Calculations on Co4 Ta1 W1 (F-43m, cubic) with DFT (PBEsol) yield a magnetic moment of 0.22 μB per atom.

Calculations on Fe2SbTe (P-6m2) (-1.6% uniaxial strain along [0001]) with hybrid DFT (HSE06) yield a magnetic moment of 1.13 μB per atom.

Calculations on Co3Cu (Cmmm) with DFT (PBEsol) yield a magnetic moment of 1.21 μB per atom.

Calculations on RbInNi2F10 (Pmma) with PBE+U yield a magnetic moment of 0.00 μB per atom.

With DFT (r2SCAN), we obtain for Hf2 Nb1 O8 Ti1 (C2/m, monoclinic) a magnetic moment of 0.08 μB per atom.

Calculations on Cu1 Ni1 (P-6m2, hexagonal) with WC yield a magnetic moment of 0.00 μB per atom.

With hybrid DFT (HSE06), we obtain for Fe3 Li3 O8 Pt1 (R-3m, rhombohedral) (remark: not the ground state) a magnetic moment of 1.00 μB per atom.

With PBEsol+U, we obtain for Mn1 Se2 Zn1 (Cm, monoclinic) a magnetic moment of 0.00 μB per atom.

With DFT (PBEsol), we obtain for Co3 Pd3 Sb2 (P4mm, tetragonal) (constrained to the Co3Ni3Sb2 lattice) a magnetic moment of 0.14 μB per atom.

With AM05+U, we obtain for AuCrO2 (C2/m) a magnetic moment of 0.00 μB per atom.

With PBE+D3(BJ), we obtain for S4 V1 W1 (P-6m2, hexagonal) a magnetic moment of 0.12 μB per atom.

Calculations on Co2 Ti1 (P63/mmc, hexagonal) with rVV10 yield a magnetic moment of 0.26 μB per atom.

With BLYP, we obtain for Co6 Fe1 Mn1 (P4/mmm, tetragonal) a magnetic moment of 1.63 μB per atom.

With DFT (r2SCAN), we obtain for Be1 Ge1 Mn2 O4 (C2221, orthorhombic) a magnetic moment of 0.00 μB per atom.

Calculations on MnFe2 (Fmmm) with LAK yield a magnetic moment of 2.83 μB per atom.

Calculations on Ba1 Co1 Ni1 O5 Sr1 (Pmmm, orthorhombic) (6 GPa) with DFT (LDA) yield a magnetic moment of 0.39 μB per atom.

Calculations on Cu2 Ge1 O6 Sn1 (R3, rhombohedral) (4 GPa) with hybrid DFT (HSE06) yield a magnetic moment of 0.20 μB per atom.

Calculations on Ir2 O8 Ru1 V1 (Cmm2, orthorhombic) with DFT (PBE) yield a magnetic moment of 0.06 μB per atom.

Calculations on manganotapiolite (MnTa2O6) with PBE+U yield a magnetic moment of 0.56 μB per atom.

Calculations on Cr2 N3 Nb1 (Immm, orthorhombic) with WC yield a magnetic moment of 0.73 μB per atom.

Calculations on Co7 Mo3 W3 (R3m, rhombohedral) with BLYP yield a magnetic moment of 0.09 μB per atom.

With DFT (PBEsol), we obtain for As2 Cd1 Fe1 Na2 (P-4m2, tetragonal) (ferromagnetic (100) sheets with alternating magnetization) a magnetic moment of 0.00 μB per atom.

Calculations on NiAs-type CrTe (P63/mmc) with DFT (LDA) yield a magnetic moment of 1.67 μB per atom. Experimentally, it has a saturation moment per atom of 1.2 μB.

Calculations on Sr2FeVO6 (P4/mmm) with DFT (LDA) yield a magnetic moment of 0.30 μB per atom.